| formula | system | functional | result |
|---|---|---|---|
| bare TiC(100) | inhibitor layer of butanethiol (bound by BuSH → C4H9S* + H*), 1.21 nm² cell, 0.8 molecules per nm² | r2SCAN+rVV10 | mean S-Ti bond length to the surface 2.55 angstrom; mean S-C bond length to the surface 1.79 angstrom; mean charge of a molecule's largest adsorbed fragment from Bader analysis -0.14 e; inhibitor-induced change in the dipole moment of the cell, relative to the uninhibited surface, positive if its positive end points away from the surface 0.57 e Å |
| bare (100) face of TiN | inhibitor layer of butanethiol (bound by BuSH → C4H9S* + ½ H2), 1.78 nm² cell, 0.6 molecules per nm² | r2SCAN+rVV10 | mean S-Ti bond length to the surface 2.69 angstrom; mean charge of a molecule's largest adsorbed fragment from Bader analysis -0.64 e; inhibitor-induced change in the dipole moment of the cell, relative to the uninhibited surface, positive if its positive end points away from the surface -0.21 e Å |